Calculated properties

We ran r2SCAN+rVV10 on the band of the Si-O stretch of OH bonded to Si (mixed with the bend of OH bonded to Si; motion of the slab's own bonds; 5 modes per cell) at the reacting site before the step O-SiMe3* + HfCl4 → O-HfCl3* + SiMe3Cl (earlier: SiMe3(NMe2) binds at O-H and loses NMe2 as HNMe2) on (101) surface of α-cristobalite SiO2 with 4.9 Q³ silanols/nm² (lateral cell size 1.6 nm²) (remark: such values missed their lab check in r2SCAN+rVV10) and found that its lowest harmonic frequency in the band is 894 1/cm and its harmonic vibrational frequency of the band's highest mode is 976 1/cm.